Calculated properties

Compound; Case; Functional; Remark; Result
indium gallium oxide (amorphous, 3 In per 1 Ga); "In atom (bonded to 5 O; to 6 O without the defect; 2.82 Å from the defect) at an O vacancy (charge +2; the missing O was bonded to 3 In and 1 Ga; nearest metals Ga at 2.0 Å, In at 2.3 Å, In at 2.7 Å, In at 2.8 Å and In at 3.1 Å)"; LAK on r2SCAN geometries; "such values missed their lab check, which had only other elements; a learned potential made the glass"; ¹¹⁵In quadrupole coupling C_Q (eQV_zz/h) -329 MHz
amorphous oxide with a metal composition of In:Ga:Zn = 4:1:1; "In atom (bonded to 5 O and 1 H; to 6 O without the defect; 2.04 Å from the defect) at an O vacancy holding one H (charge +1; as H on metal; the missing O was bonded to 3 In and 1 Zn; nearest metals In at 2.2 Å, In at 2.3 Å, Zn at 2.5 Å, In at 2.6 Å and Ga at 3.3 Å)"; r2SCAN; "such values missed their lab check, which had only other elements; a learned potential made the glass"; "¹¹⁵In quadrupole coupling C_Q (eQV_zz/h) 116 MHz; quadrupolar asymmetry parameter ηQ 0.20"
indium zinc oxide (amorphous, 5 In per 1 Zn); In atom (bonded to 5 O at 2.05 to 2.30 Å), quenched structure 6, no defects; LAK on r2SCAN geometries; "such values missed their lab check, which had only other elements; a learned potential made the glass"; ¹¹⁵In quadrupole coupling C_Q (eQV_zz/h) -245 MHz
amorphous In-Ga-Zn oxide (In:Ga:Zn = 5:1:6); "In atom (bonded to 5 O; 3.46 Å from the defect) at an O vacancy (charge +2; the missing O was bonded to 2 In and 1 Ga; nearest metals Ga at 1.8 Å, In at 2.4 Å, In at 2.6 Å, Zn at 3.2 Å and In at 3.5 Å)"; r2SCAN; "such values missed their lab check, which had only other elements; a learned potential made the glass"; "¹¹⁵In quadrupole coupling C_Q (eQV_zz/h) 234 MHz; quadrupolar asymmetry parameter ηQ 0.44"
indium gallium oxide (amorphous, 2 In per 1 Ga); In atom (bonded to 5 O at 2.09 to 2.22 Å), quenched structure 4, no defects; LAK on r2SCAN geometries; "such values missed their lab check, which had only other elements; a learned potential made the glass"; ¹¹⁵In quadrupole coupling C_Q (eQV_zz/h) 132 MHz
amorphous oxide with a metal composition of In:Ga:Zn = 2:1:1; "In atom (bonded to 6 O; 3.85 Å from the defect) (the lower in coupling of 2 such) at an O vacancy holding two H (charge 0; as two H on metals; the missing O was bonded to 3 In; nearest metals In at 1.9 Å, In at 2.1 Å, In at 2.3 Å, In at 3.1 Å and Ga at 3.4 Å)"; LAK on r2SCAN geometries; "such values missed their lab check, which had only other elements; a learned potential made the glass"; ¹¹⁵In quadrupole coupling C_Q (eQV_zz/h) 122 MHz
indium zinc oxide (amorphous, 1 In per 1 Zn); "In atom (bonded to 5 O; to 6 O without the defect; 1.86 Å from the defect) at an O vacancy with one H 3.4 Å away (charge -1; as H on metal; the missing O was bonded to 3 In and 1 Zn; the metals nearest to the vacant site are Zn at 1.6 Å, In at 1.9 Å, In at 1.9 Å, In at 2.8 Å and In at 3.4 Å)"; HSE06 on r2SCAN geometries; "such values missed their lab check, which had only other elements; a learned potential made the glass; it may ionize in a larger cell; metals trap two of the electrons, and in HSE06 such forms are almost never as stable as charge +1"; ¹¹⁵In quadrupole coupling C_Q (eQV_zz/h) -168 MHz
amorphous In2O3; "In atom (bonded to 5 O; 3.02 Å from the defect) at an O vacancy (charge +2; the missing O was bonded to 4 In; nearest metals In at 2.1 Å, In at 2.1 Å, In at 2.6 Å, In at 3.0 Å and In at 3.5 Å)"; HSE06 on r2SCAN geometries; "such values missed their lab check, which had only other elements; a learned potential made the glass"; ¹¹⁵In quadrupole coupling C_Q (eQV_zz/h) -393 MHz
amorphous In-Ga-Zn oxide (In:Ga:Zn = 1:3:6); "In atom (neighbours O at 2.05, 2.08, 2.16, 2.22 and 2.22 Å; nearest metal Zn at 2.97 Å; 2.37 Å from the defect) at an O vacancy (charge +2; the missing O was bonded to 1 In and 3 Zn; nearest metals Zn at 2.2 Å, Zn at 2.2 Å, Zn at 2.3 Å, In at 2.4 Å and Zn at 3.0 Å)"; LAK on r2SCAN geometries; "such values missed their lab check, which had only other elements; a learned potential made the glass; includes a lasting rearrangement of the glass"; "¹¹⁵In quadrupole coupling C_Q (eQV_zz/h) -269 MHz; quadrupolar asymmetry parameter ηQ 0.49"
indium gallium oxide (amorphous, 1 In per 5 Ga); In atom (bonded to 5 O at 2.07 to 2.29 Å), quenched structure 6, no defects; LAK on r2SCAN geometries; "such values missed their lab check, which had only other elements; a learned potential made the glass"; ¹¹⁵In quadrupole coupling C_Q (eQV_zz/h) -280 MHz
amorphous In-Ga-Zn oxide (In:Ga:Zn = 3:2:1); "In atom (bonded to 5 O and 1 H; to 6 O without the defect; 2.31 Å from the defect) at an O vacancy holding one H (charge +1; as H on metal; the missing O was bonded to 4 In; nearest metals In at 2.0 Å, In at 2.2 Å, In at 2.2 Å, In at 2.3 Å and Ga at 3.3 Å)"; r2SCAN; "such values missed their lab check, which had only other elements; a learned potential made the glass"; "¹¹⁵In quadrupole coupling C_Q (eQV_zz/h) -197 MHz; quadrupolar asymmetry parameter ηQ 0.65"
amorphous oxide with a metal composition of In:Ga:Zn = 4:2:3; "In atom (bonded to 5 O; 3.99 Å from the defect) (the higher in coupling of 2 such) at an O vacancy with one H 2.2 Å away (charge -1; as H on metal; the missing O was bonded to 1 In, 1 Ga and 2 Zn; the metals nearest to the vacant site are Zn at 1.4 Å, Ga at 1.5 Å, Zn at 2.0 Å, In at 2.4 Å and Zn at 3.4 Å)"; HSE06 on r2SCAN geometries; "such values missed their lab check, which had only other elements; a learned potential made the glass; it may ionize in a larger cell; metals trap two of the electrons, and in HSE06 such forms are almost never as stable as charge +1"; ¹¹⁵In quadrupole coupling C_Q (eQV_zz/h) 282 MHz
indium zinc oxide (amorphous, 1 In per 2 Zn); "In atom (bonded to 5 O; to 6 O without the defect; 3.88 Å from the defect) at interstitial H (charge +1; as a hydroxyl; nearest metals Zn at 2.5 Å, Zn at 2.5 Å, Zn at 2.7 Å, Zn at 2.7 Å and In at 2.8 Å)"; r2SCAN; "such values missed their lab check, which had only other elements; a learned potential made the glass"; "¹¹⁵In quadrupole coupling C_Q (eQV_zz/h) 218 MHz; quadrupolar asymmetry parameter ηQ 0.27"
indium zinc oxide (amorphous, 1 In per 3 Zn); "In atom (with a share of the trapped electrons; neighbours O at 2.20, 2.25, 2.26, 2.27 and 2.38 Å; nearest metal Zn at 2.72 Å; 2.13 Å from the defect) at an O vacancy with one H 3.5 Å away (charge -1; as H on metal; the missing O was bonded to 1 In and 3 Zn; the metals nearest to the vacant site are Zn at 1.5 Å, Zn at 2.0 Å, Zn at 2.1 Å, In at 2.1 Å and In at 3.5 Å)"; r2SCAN; "such values missed their lab check, which had only other elements; a learned potential made the glass; it may ionize in a larger cell; metals trap two of the electrons, and in HSE06 such forms are almost never as stable as charge +1; the sign means little, as η is near 1"; "¹¹⁵In quadrupole coupling C_Q (eQV_zz/h) 165 MHz; quadrupolar asymmetry parameter ηQ 0.93"
amorphous oxide with a metal composition of In:Ga:Zn = 2:1:3; "In atom (neighbours O at 2.15, 2.17, 2.23, 2.24 and 2.26 Å; H at 1.74 Å; nearest metal Zn at 3.00 Å; 1.74 Å from the defect) at an O vacancy holding one H (charge -1; as H on metal; the missing O was bonded to 1 In, 1 Ga and 1 Zn; nearest metals Zn at 1.7 Å, Ga at 1.7 Å, In at 2.3 Å, In at 2.8 Å and Zn at 3.2 Å)"; LAK on r2SCAN geometries; "such values missed their lab check, which had only other elements; a learned potential made the glass; it may ionize in a larger cell; metals trap two of the electrons, and in HSE06 such forms are almost never as stable as charge +1"; "¹¹⁵In quadrupole coupling C_Q (eQV_zz/h) -335 MHz; quadrupolar asymmetry parameter ηQ 0.31"
indium gallium oxide (amorphous, 1 In per 2 Ga); "In atom (bonded to 5 O; 3.07 Å from the defect) at interstitial H (charge -1; as a hydroxyl; nearest metals In at 2.5 Å, In at 2.5 Å, In at 2.5 Å, Ga at 2.9 Å and Ga at 3.1 Å)"; r2SCAN; "such values missed their lab check, which had only other elements; a learned potential made the glass; metals trap two of the electrons, and in HSE06 such forms are almost never as stable as charge +1; includes a lasting rearrangement of the glass"; "¹¹⁵In quadrupole coupling C_Q (eQV_zz/h) -252 MHz; quadrupolar asymmetry parameter ηQ 0.57"
indium zinc oxide (amorphous, 2 In per 1 Zn); "In atom (bonded to 5 O; 2.73 Å from the defect) at an O vacancy (charge +2; the missing O was bonded to 3 In and 1 Zn; nearest metals In at 2.3 Å, Zn at 2.4 Å, In at 2.7 Å, In at 2.8 Å and In at 3.0 Å)"; LAK on r2SCAN geometries; "such values missed their lab check, which had only other elements; a learned potential made the glass; includes a lasting rearrangement of the glass"; ¹¹⁵In quadrupole coupling C_Q (eQV_zz/h) -305 MHz
amorphous oxide with a metal composition of In:Ga:Zn = 3:1:1; "In atom (bonded to 5 O; 3.22 Å from the defect) at an O vacancy with one H 3.6 Å away (charge -1; as H on metal; the missing O was bonded to 2 In and 1 Zn; the metals nearest to the vacant site are In at 1.6 Å, In at 2.1 Å, In at 2.2 Å, Zn at 2.6 Å and Zn at 3.1 Å)"; r2SCAN; "such values missed their lab check, which had only other elements; a learned potential made the glass; it may ionize in a larger cell; metals trap two of the electrons, and in HSE06 such forms are almost never as stable as charge +1"; "¹¹⁵In quadrupole coupling C_Q (eQV_zz/h) -318 MHz; quadrupolar asymmetry parameter ηQ 0.54"
amorphous InGaZnO₄ quenched at 3 K/ps; "In atom (bonded to 5 O; 3.94 Å from the defect) at an O vacancy with one H 2.1 Å away (charge -1; as H on metal; the missing O was bonded to 2 In, 1 Ga and 1 Zn; the metals nearest to the vacant site are In at 1.3 Å, In at 2.1 Å, Ga at 2.3 Å, Zn at 2.7 Å and Ga at 3.4 Å)"; HSE06 on r2SCAN geometries; "such values missed their lab check, which had only other elements; a learned potential made the glass; metals trap two of the electrons, and in HSE06 such forms are almost never as stable as charge +1"; ¹¹⁵In quadrupole coupling C_Q (eQV_zz/h) 176 MHz
amorphous oxide with a metal composition of In:Ga:Zn = 1:1:4; In atom (bonded to 4 O at 2.01 to 2.17 Å), quenched structure 6, no defects; LAK on r2SCAN geometries; "such values missed their lab check, which had only other elements; a learned potential made the glass"; ¹¹⁵In quadrupole coupling C_Q (eQV_zz/h) 276 MHz
amorphous oxide with a metal composition of In:Ga:Zn = 5:1:3; "In atom (bonded to 5 O; 3.27 Å from the defect) at interstitial H (charge -1; as a hydroxyl; nearest metals In at 2.3 Å, Zn at 2.5 Å, In at 2.5 Å, In at 2.7 Å and Zn at 3.0 Å)"; HSE06 on r2SCAN geometries; "such values missed their lab check, which had only other elements; a learned potential made the glass; metals trap two of the electrons, and in HSE06 such forms are almost never as stable as charge +1; includes a lasting rearrangement of the glass"; ¹¹⁵In quadrupole coupling C_Q (eQV_zz/h) -212 MHz
amorphous oxide with a metal composition of In:Ga:Zn = 10:1:1; In atom (bonded to 6 O at 2.08 to 2.26 Å), quenched structure 5, no defects; r2SCAN with semicore states; "such values missed their lab check, which had only other elements; a learned potential made the glass"; ¹¹⁵In quadrupole coupling C_Q (eQV_zz/h) -193 MHz
amorphous oxide with a metal composition of In:Ga:Zn = 1:1:2; "In atom (with a share of the trapped electrons; neighbours O at 2.23, 2.23 and 2.33 Å; nearest metal Zn at 2.84 Å; 2.91 Å from the defect) at interstitial H (charge -1; as a hydroxyl; nearest metals Ga at 2.3 Å, Ga at 2.4 Å, In at 2.8 Å, In at 2.8 Å and Zn at 2.9 Å)"; r2SCAN; "such values missed their lab check, which had only other elements; a learned potential made the glass; it may ionize in a larger cell; metals trap two of the electrons, and in HSE06 such forms are almost never as stable as charge +1; includes a lasting rearrangement of the glass; the sign means little, as η is near 1"; "¹¹⁵In quadrupole coupling C_Q (eQV_zz/h) 194 MHz; quadrupolar asymmetry parameter ηQ 0.93"
amorphous In-Ga-Zn oxide (In:Ga:Zn = 2:3:1); In atom (bonded to 6 O at 2.13 to 2.27 Å), defect-free, quenched sample 5; r2SCAN with semicore states; "such values missed their lab check, which had only other elements; a learned potential made the glass"; ¹¹⁵In quadrupole coupling C_Q (eQV_zz/h) -104 MHz